Simulation summary

With HSE06, we obtain for the complex formed by N substituting for O and Zn substituting for Ga in β-Ga2O3 (C2/m, #12) (remark: N_O–Zn_Ga(+6) is lower with its parts further apart; N_O–Zn_Ga(+6) may not be converged) a metastable transition level above valence band (+6/+5) of 0.60 eV and a metastable transition level below conduction band (+6/+5) of 3.59 eV.
Calculations on Re substituting for Mo in WMoS4 (Amm2, #38) with r2SCAN+rVV10 with HSE06 band edges yield a transition level above valence band (+1/0) of 1.17 eV and a transition level below conduction band (+1/0) of 0.36 eV.
With r2SCAN, we obtain for the (110) surface of SrGa4O7 (C2/c, #15) (GaO termination above O) a surface energy of 1.20 J/m2.
Calculations on F on S's site in Mg4P6N12S (I-43m) (in the growth that favours it most) with r2SCAN with HSE06 band edges yield a formation energy with Fermi level at valence band top (charge +1) of -2.48 eV, a formation energy with Fermi level at valence band top (charge 0) of 1.18 eV, a formation energy with Fermi level at valence band top (charge -1) of 5.46 eV, a formation energy with Fermi level at valence band top (charge -2) of 11.63 eV and a formation energy with Fermi level at valence band top (charge -3) of 18.25 eV.